Formula; Case; Functional; Remark; Result
gaseous VO(OiPr); name: isopropoxooxovanadium; binary-encounter-Bethe (BEB) theory on Hartree-Fock orbitals with an ωB97M-V threshold; "not checked against measurements; its ionization threshold is unsure; Hartree-Fock's electronic state may differ from DFT's"; "Maxwellian EII rate coefficient at kT_e = 2 eV 3.5e-16 m³/s; Maxwellian EII rate coefficient at kT_e = 3 eV 2.6e-15 m³/s; Maxwellian EII rate coefficient at kT_e = 5 eV 1.7e-14 m³/s; Maxwellian EII rate coefficient at kT_e = 10 eV 9.2e-14 m³/s"
amorphous InGaZnO4 of low density (5.53 g/cm³); "O atom (bonded to 2 Ga and 1 Zn; 2.91 Å from the defect) (the higher in coupling of 2 such) at an O vacancy holding one H (charge -1; as H on metal; the missing O was bonded to 1 Ga and 2 Zn; nearest metals Ga at 1.6 Å, Zn at 2.4 Å, Zn at 2.8 Å, Zn at 3.3 Å and Ga at 3.3 Å)"; r²SCAN; "such values missed their lab check; a learned potential made the glass; metals trap two of the electrons, and in HSE06 such forms are almost never as stable as charge +1"; "¹⁷O quadrupolar coupling constant C_Q 5.26 MHz; asymmetry parameter of the nuclear quadrupole interaction 0.69"
bare TiN(100) versus amorphous SiO2 with 4.1 OH per nm²; "initial uptake of RuO4 after the inhibitor pyridine (100 Pa; a full layer wherever it stays), precursor at 10 Pa"; transition-state theory on rev-vdW-DF2//r²SCAN+rVV10 (no better than guessing on published processes); "this method missed its lab check on sticking probabilities; first steps on ideal surfaces, not a film's selectivity; one patch of a glass that a learned potential made; the limits are for a further step that takes 1 s or no time; the slab has a lower form; this approach missed its lab check on selectivity; uptake on TiN(100) may be too high"; "lower-bound estimate of the decadic logarithm of the uptake-rate ratio of TiN(100) to SiO2 at 150 °C 12.2; lower-bound estimate of the decadic logarithm of the uptake-rate ratio of TiN(100) to SiO2 at 250 °C 10.7; lower-bound estimate of the decadic logarithm of the uptake-rate ratio of TiN(100) to SiO2 at 350 °C 9.6; log10(r_TiN(100)/r_SiO2) upper bound (150 °C) 24.7; log10(r_TiN(100)/r_SiO2) upper bound (250 °C) 23.1; log10(r_TiN(100)/r_SiO2) upper bound (350 °C) 21.9"
gas-phase reaction Ti(CH2Ph)Cl3 → TiCl3 + CH2Ph; -; a collision-limit estimate on CCSD(T)//PBE0-D3(BJ); not checked against measurements; "log10 of the upper limit to the high-pressure-limit rate constant (s⁻¹) at 200 °C -2.0; log10 of the upper limit to the high-pressure-limit rate constant (s⁻¹) at 300 °C 1.7; log10 of the upper limit to the high-pressure-limit rate constant (s⁻¹) at 400 °C 4.3"
gas-phase reaction IrCp(C2H4)2 → Ir(C2H4)2 + Cp; -; ωB97M(2)//PBE0-D3(BJ); "not checked against measurements; far from the other functionals"; bond dissociation enthalpy, ΔH_298 399.8 kJ/mol
a single Ru adatom on Cu(100) with Au in a quarter of its top layer; -; transition-state theory on PBEsol with r²SCAN+rVV10's prefactor; "not checked against measurements; the adatom is metastable, as it's lower once it enters or rearranges the surface; the added element's arrangement is assumed"; "hop frequency per pathway in the easiest direction at 25 °C 0.37 s⁻¹; hop frequency per pathway in the easiest direction at 100 °C 160 s⁻¹; hop frequency per pathway in the easiest direction at 250 °C 160000 s⁻¹; hop frequency per pathway in the easiest direction at 400 °C 7.2e+06 s⁻¹"
OH-terminated amorphous SiO2 (4.1 OH nm⁻²); etch step (*O)3SiF + ClF3(g) → (*O)2SiF2 + *OClF2 (ClF3 breaking the Si-O back bond), 1.45 nm² slab cell, reaction at the Si with starting bonds of 1.59 Å to F and 1.60, 1.61 and 1.63 Å to O, of which the 1.63 Å one is cleaved; HSE06-D3(BJ)//r²SCAN+rVV10; "not checked against measurements; one patch of a glass that a learned potential made; one site of one small amorphous model; the reference surface relaxed to a lower form; the surface is metastable, as it has a lower form"; "adsorption energy E_ads before reaction (negative = exothermic) -0.57 eV; reaction energy ΔEr (product relative to isolated reactants) -1.20 eV"
amorphous 2:1:1 indium-gallium-zinc oxide; "Zn atom (bonded to 5 O; to 4 O without the defect; 2.45 Å from the defect) at interstitial H (charge +1; as a hydroxyl; nearest metals Zn at 2.5 Å, Ga at 2.5 Å, In at 2.6 Å, Ga at 2.7 Å and In at 2.8 Å)"; r²SCAN; "such values missed their lab check; a learned potential made the glass"; "⁶⁷Zn quadrupolar coupling constant C_Q -32.8 MHz; asymmetry parameter of the nuclear quadrupole interaction 0.52"